Calculated properties

At the HSE06 level, hexagonal Nb4B2SnAs (P-6m2) shows a calculated band gap E_g of 0.00 eV. At the GGA-PBEsol level, monoclinic ordered Si0.5Ge0.125Sn0.375 (P2) shows a lowest optical phonon frequency at Γ (imaginary shown as negative) of 47.52 cm-1. At the GGA-PBEsol level, tetragonal ordered KCaAs0.5P0.5 (P-4m2) shows a G_VRH of 12.89 GPa, a VRH Young's modulus of 33.96 GPa, an elastic stiffness c11 of 47.36 GPa, an elastic stiffness c12 of 29.55 GPa and an elastic stiffness c13 of 16.17 GPa. At the HSE06 level, BaInAlGe2 (P3m1) shows an enthalpy of formation of -0.39 eV/atom. According to r²SCAN, orthorhombic PtAu3 (Pmm2) has a cell parameter a of 2.839 Å, a lattice parameter b of 4.826 Å, a lattice parameter c of 4.945 Å, a volumetric mass density of 19.26 g/cm3 and a mean nearest-neighbour (NN) spacing of 2.832 Å. At the GGA-PBEsol level, cubic Mn3Si (trimanganese silicide) (Fm-3m) (uniaxial ε_[001] = -3.6%, ε_⊥ = 0) (remark: without LO-TO splitting) shows a highest Γ-point phonon frequency of 393 cm-1. According to MACE-MPA-0 (machine-learned potential), monoclinic HfTa4 (C2/m) has a lowest optical phonon frequency at Γ (imaginary shown as negative) of 53.45 cm-1. According to HISS, B2 MnPd (biaxially strained by -2% in the (110) plane) (remark: not the ground state) has a calculated band gap E_g of 0.00 eV. Experimentally, unstrained MnPd (P4/mmm) has a band gap of 0 eV (metallic, no gap). According to PET-OMat-S (machine-learned potential), cubic Li9NSe3 (Pm-3m) (remark: without LO-TO splitting) has a highest Γ-point phonon frequency of 538 cm-1. At the PBEsol+D3 level, Ba2AgAs (Fm-3m) (remark: without LO-TO splitting) shows a highest Γ-point phonon frequency of 109 cm-1. At the PBEsol+DMFT level, trigonal BaTiAsPS8 (P3) shows a largest paramagnetic-state d-shell local moment at long times of 0.030 μB and a largest unscreened (instantaneous) d-shell local moment of 1.439 μB. At the optB86b-vdW level, trigonal Ti4Si2CN (P-3m1) shows an atomic volume of 12.5 Å^3/atom. According to r²SCAN, SrRhGa3 (I4mm) has an electron-phonon resistivity at 300 K of 27.8 μΩ-cm. At the DD-PBE0 level, Cd5STe4 (I-4) shows a calculated band gap E_g of 1.25 eV. According to r2SCAN+D3(BJ), monoclinic CaSnSi2O7 (C2) has an enthalpy of formation of -2.86 eV/atom. According to PBEsol+D3, orthorhombic CN (Pnnm) has a lowest optical phonon frequency at Γ (imaginary shown as negative) of 296.0 cm-1. According to SevenNet-l3i5 (machine-learned potential), rhombohedral SrIrZn2 (R3m) (-4.5% (0001) biaxial strain, out-of-plane dimension fixed) has a lowest optical phonon frequency at Γ (imaginary shown as negative) of 81.07 cm-1. According to LDA, tetragonal K5AgO2Po (P4/mmm) (remark: without LO-TO splitting) has a highest Γ-point phonon frequency of 558 cm-1. At the HSE06 level, PbGe2SeTe2 (P3m1) (remark: doubtful: it includes the strain energy of another functional's geometry) shows an enthalpy of formation of -0.21 eV/atom. At the r2SCAN+rVV10 level, D019 WCo3 (-3% axial strain in the [0001] direction) shows a calculated band gap E_g of 0.00 eV. At the rev-vdW-DF2 level, trigonal IrCu2Al3 (P-3m1) shows a D(E) averaged from about 0.2 eV below to about 0.2 eV above E_F of 0.273 states/eV per atom. At the r2SCAN0 level, monoclinic MgSbTe2Br (C2/m) shows a calculated band gap E_g of 2.59 eV. At the r²SCAN level, cubic Ba2ScFeO6 (Fm-3m) (remark: not the ground state) shows a magnetization M of 0.30 μB per atom. At the BEEF-vdW level, SrMg4Sc (F-43m) (+0.8% uniaxial strain along [110]) shows a D(E) averaged from about 0.2 eV below to about 0.2 eV above E_F of 0.867 states/eV per atom, an E_strained − E_unstrained of 0.294 meV/atom and a longitudinal stress in uniaxial tension (+) or compression (−) of 0.424 GPa.